Simulation summary

optB86b-vdW on r²SCAN geometries gives K migration by the vacancy mechanism in TiN in Fm-3m (on Ti's site, paired with a vacancy of Ti) (remark: not checked against measurements) a solute–vacancy binding energy (positive = attractive) of 0.01 eV.